LiPd2Sn (space group Fm-3m), (001) surface orientation, in-plane transport direction orthogonal to [110], no grain boundaries, purely diffuse surface scattering; r2SCAN + a Boltzmann size-effect model (remark: not checked against measurements; its bulk resistivity comes from a calculation that missed its lab check; the phonons aren't converged; the lattice has imaginary phonons at 295 K in one or more functionals); resistivity at 295 K for a film thickness of 5 nm 20.0 μΩ·cm; resistivity at 295 K for a film thickness of 10 nm 14.9 μΩ·cm; resistivity at 295 K for a film thickness of 20 nm 12.0 μΩ·cm
Pd3In (space group Pm-3m), (111) surface orientation, in-plane transport direction orthogonal to [10-1], no grain boundaries, purely diffuse surface scattering; r2SCAN + a Boltzmann size-effect model (remark: not checked against measurements; its bulk resistivity comes from a calculation that missed its lab check); resistivity at 295 K for a film thickness of 5 nm 20.1 μΩ·cm; resistivity at 295 K for a film thickness of 10 nm 15.3 μΩ·cm; resistivity at 295 K for a film thickness of 20 nm 12.7 μΩ·cm
LiIrAl2 (space group Fm-3m), Fuchs–Sondheimer p = 0, no grain-boundary scattering, averaged over orientations; r2SCAN + a Boltzmann size-effect model (remark: not checked against measurements; its bulk resistivity comes from a calculation that missed its lab check); resistivity at 295 K for a film thickness of 5 nm 18.1 μΩ·cm; resistivity at 295 K for a film thickness of 10 nm 14.0 μΩ·cm; resistivity at 295 K for a film thickness of 20 nm 11.8 μΩ·cm; resistivity at 295 K for a film thickness of 50 nm 10.5 μΩ·cm
ScRh3 (space group Pm-3m), (111) top surface, current along [10-1], single crystal with fully diffuse surfaces; r2SCAN + a Boltzmann size-effect model (remark: not checked against measurements; its bulk resistivity comes from a calculation that missed its lab check); resistivity at 295 K for a film thickness of 5 nm 21.5 μΩ·cm; resistivity at 295 K for a film thickness of 10 nm 17.9 μΩ·cm; resistivity at 295 K for a film thickness of 20 nm 15.9 μΩ·cm
Heusler ScCu2In (space group Fm-3m), averaged over orientations, single crystal with fully diffuse surfaces; r2SCAN + a Boltzmann size-effect model (remark: not checked against measurements; its bulk resistivity comes from a calculation that missed its lab check); resistivity at 295 K for a film thickness of 5 nm 27.6 μΩ·cm; resistivity at 295 K for a film thickness of 10 nm 20.9 μΩ·cm; resistivity at 295 K for a film thickness of 20 nm 17.3 μΩ·cm; resistivity at 295 K for a film thickness of 50 nm 15.2 μΩ·cm
Rh2P (space group Fm-3m), (110) top surface, current in that plane and perpendicular to [1-10], single crystal with fully diffuse surfaces; r2SCAN + a Boltzmann size-effect model (remark: not checked against measurements; its bulk resistivity comes from a calculation that missed its lab check); resistivity at 295 K for a film thickness of 5 nm 10.9 μΩ·cm; resistivity at 295 K for a film thickness of 10 nm 7.81 μΩ·cm; resistivity at 295 K for a film thickness of 20 nm 5.97 μΩ·cm
fcc Ca (space group Fm-3m), averaged over orientations, single crystal with fully diffuse surfaces; PBEsol + a Boltzmann size-effect model; resistivity at 295 K for a film thickness of 5 nm 21.8 μΩ·cm; resistivity at 295 K for a film thickness of 10 nm 16.1 μΩ·cm; resistivity at 295 K for a film thickness of 20 nm 13.0 μΩ·cm; resistivity at 295 K for a film thickness of 50 nm 11.1 μΩ·cm
B2 RhAl, single-crystalline, (111) top surface, I ∥ [10-1], specularity parameter p = 0 at all surfaces; r2SCAN + a Boltzmann size-effect model (remark: not checked against measurements; its bulk resistivity comes from a calculation that missed its lab check); resistivity at 295 K for a film thickness of 5 nm 17.7 μΩ·cm; resistivity at 295 K for a film thickness of 10 nm 11.8 μΩ·cm; resistivity at 295 K for a film thickness of 20 nm 8.42 μΩ·cm
MgAlSi (space group Pnma), single-crystalline, (111) top surface, I ∥ [1-10], specularity parameter p = 0 at all surfaces; r2SCAN + a Boltzmann size-effect model (remark: not checked against measurements; its bulk resistivity comes from a calculation that missed its lab check); resistivity at 295 K for a film thickness of 5 nm 63.0 μΩ·cm; resistivity at 295 K for a film thickness of 10 nm 46.4 μΩ·cm; resistivity at 295 K for a film thickness of 20 nm 37.3 μΩ·cm
CaCu5 (space group P6/mmm), Fuchs–Sondheimer p = 0, no grain-boundary scattering, averaged over orientations; RPBE + a Boltzmann size-effect model (remark: not checked against measurements; its bulk resistivity comes from a calculation that missed its lab check); resistivity at 295 K for a film thickness of 5 nm 16.9 μΩ·cm; resistivity at 295 K for a film thickness of 10 nm 11.9 μΩ·cm; resistivity at 295 K for a film thickness of 20 nm 9.14 μΩ·cm; resistivity at 295 K for a film thickness of 50 nm 7.38 μΩ·cm
CaNi2Ge2 (space group I4/mmm), (100) top surface, current along [010], single crystal with fully diffuse surfaces; r2SCAN + a Boltzmann size-effect model (remark: not checked against measurements; its bulk resistivity comes from a calculation that missed its lab check); resistivity at 295 K for a film thickness of 5 nm 29.3 μΩ·cm; resistivity at 295 K for a film thickness of 10 nm 24.2 μΩ·cm; resistivity at 295 K for a film thickness of 20 nm 21.6 μΩ·cm
tetragonal SnP, Fuchs–Sondheimer p = 0, no grain-boundary scattering, averaged over orientations; r2SCAN + SOC + a Boltzmann size-effect model (remark: not checked against measurements; its bulk resistivity comes from a calculation that missed its lab check); resistivity at 295 K for a film thickness of 5 nm 55.0 μΩ·cm; resistivity at 295 K for a film thickness of 10 nm 38.7 μΩ·cm; resistivity at 295 K for a film thickness of 20 nm 29.9 μΩ·cm; resistivity at 295 K for a film thickness of 50 nm 24.4 μΩ·cm
NiSi (space group Pmmn), (001) top surface, current along [100], single crystal, fully diffuse surfaces, setting with a < b; r2SCAN + a Boltzmann size-effect model (remark: not checked against measurements; its bulk resistivity comes from a calculation that missed its lab check); resistivity at 295 K for a film thickness of 5 nm 20.8 μΩ·cm; resistivity at 295 K for a film thickness of 10 nm 16.5 μΩ·cm; resistivity at 295 K for a film thickness of 20 nm 13.9 μΩ·cm
CaCu2Si2 (space group I4/mmm), (001) top surface, current in that plane and perpendicular to [100], single crystal with fully diffuse surfaces; r2SCAN + a Boltzmann size-effect model (remark: not checked against measurements; its bulk resistivity comes from a calculation that missed its lab check); resistivity at 295 K for a film thickness of 5 nm 19.4 μΩ·cm; resistivity at 295 K for a film thickness of 10 nm 15.1 μΩ·cm; resistivity at 295 K for a film thickness of 20 nm 12.4 μΩ·cm
Ir2P (space group Fm-3m), (111) top surface, current along [10-1], single crystal with fully diffuse surfaces; r2SCAN + a Boltzmann size-effect model (remark: not checked against measurements; its bulk resistivity comes from a calculation that missed its lab check; the lattice has imaginary phonons at 295 K in one or more functionals); resistivity at 295 K for a film thickness of 5 nm 13.3 μΩ·cm; resistivity at 295 K for a film thickness of 10 nm 8.84 μΩ·cm; resistivity at 295 K for a film thickness of 20 nm 6.35 μΩ·cm
Cu3Au-type Mg3In, single-crystalline, (111) top surface, I ∥ [10-1], specularity parameter p = 0 at all surfaces; r2SCAN + a Boltzmann size-effect model (remark: not checked against measurements; its bulk resistivity comes from a calculation that missed its lab check); resistivity at 295 K for a film thickness of 5 nm 14.1 μΩ·cm; resistivity at 295 K for a film thickness of 10 nm 10.4 μΩ·cm; resistivity at 295 K for a film thickness of 20 nm 8.33 μΩ·cm